r2SCAN+rVV10 run on Zn5Se4S [R3m] finished: total magnetic moment per atom = 0.0 Bohr magnetons per atom
r2SCAN meta-GGA run on rhodium vanadium oxide RhVO4 [P4_3] finished: K_0 = 154 GPa
r2SCAN meta-GGA run on yttrium cobalt vanadium nitride Y2CoVN4 [P2_1/c] finished: absolute spin polarisation at the Fermi level = 63 %, magnetic energy difference ΔE = E_other − E_FM (lowest-energy other order) = 22 meV per magnetic atom
r2SCAN meta-GGA run on davemaoite (CaSiO3) [Pm-3m] finished: total magnetic moment per atom = 0.0 Bohr magnetons per atom
r2SCAN+rVV10 run on Ge2TaSe4 [P-6m2] finished: maximum on-site magnetic moment = 0.29 μB, μ_0M_s = 0.00 T, absolute spin polarisation at the Fermi level = 0.00 %, magnetic energy difference ΔE = E_other − E_FM (lowest-energy other order) = -11 meV per magnetic atom
r2SCAN meta-GGA run on lanthanum yttrium iron silicide LaYFe2Si2 [P4/nmm] finished: ΔE_f = -0.5 eV per atom
DFT (HSE06) run on copper cadmium oxide Cu2Cd3O5 [Immm] finished: E_g (HSE06 starting point for G₀W₀) = 1.49 eV
r2SCAN+rVV10 run on promethium tantalum bromide PmTaBr8 [P4/mmm] finished: volume = 37 Å³ per atom
r2SCAN meta-GGA run on Ti3Sn [Cmcm] finished: relative surplus of electronic states immediately below the Fermi energy over those immediately above = -3 %, DOS on the side of E_F with fewer states = 0.78 per eV per atom
r2SCAN+rVV10 run on Ca5CAs2 [P2_1/c] finished: ΔE_f = -0.9 eV per atom
r2SCAN meta-GGA run on scandium iridium boride Sc2Ir2B [Pnma] finished: total magnetic moment per atom = 0.0 Bohr magnetons per atom
r2SCAN+rVV10 run on SrCoMoN3 [P-1] finished: maximum on-site magnetic moment = 1.96 μB, μ_0M_s = 0.00 T, magnetic energy difference ΔE = E_other − E_FM (lowest-energy other order) = -88 meV per magnetic atom
DD-r2SCANH run on orthorhombic CaTiO3 [Pnma] finished: calculated band gap = 4.3 eV [lab value: band gap = 3.4 eV]
DFT (PBEsol) run on B20-type MnGe, (110) facet finished: E_surf = 1.6 J/m²
r2SCAN+rVV10 run on Y6As5S [P3_112] finished: volume = 24 Å³ per atom
r2SCAN+U run on Cu2TiO4 [Imma] finished: density ρ = 5.39 g/cm^3, energy above the convex hull of competing phases = 119 meV/atom, total density of states (TDOS) at E_F = 0.22 per eV per atom
HSE06 fit to orders run on strontium titanium rhenium oxide Sr3Ti2ReO9 [P-3m1], transition: Néel finished: Curie-Weiss temperature from HSE06 energy mapping = -584 K
r2SCAN+DMFT at 600 K with a fixed double counting, paramagnetic run on Fe-Ir compound FeIr3 [I4/mmm], double counting: fixed, kelvin: 600 finished: DMFT bandgap E_g in the PM phase = 0.0 eV, largest equal-time local moment ⟨m_z²⟩^(1/2) from dynamical mean-field theory (DMFT) = 2.09 μB
r2SCAN+U run on CoAsO4 [I4_1md] finished: mean discharge potential against lithium with a lower cut-off of 1.5 V = 3.09 V, capacity for lithium uptake on discharge to 1.5 V = 406 mAh/g, volume expansion on discharge to 1.5 V vs. Li metal = 75 %, fraction of the capacity that full reduction of Co could account for = 100 %
r2SCAN+U run on manganese indium oxide MnInO3 [P6_3cm] finished: volume = 12 Å³ per atom
r2SCANh run on GaTi4SbO12 [Fdd2] finished: ΔE_f = -2.8 eV per atom
r2SCAN+rVV10 run on NiFe2Se3 [P-1] finished: ΔE_f = -0.3 eV per atom
r2SCAN+U run on barium manganese tantalum oxide BaMnTaO5 [Pbam] finished: maximum on-site magnetic moment = 3.29 μB, μ_0M_s = 0.00 T, magnetic energy difference ΔE = E_other − E_FM (lowest-energy other order) = -25 meV per magnetic atom
r2SCAN meta-GGA run on Fe-Co-Ir compound Fe4CoIr3 [Im-3m] finished: shear modulus = 100 GPa, Young's modulus E = 262 GPa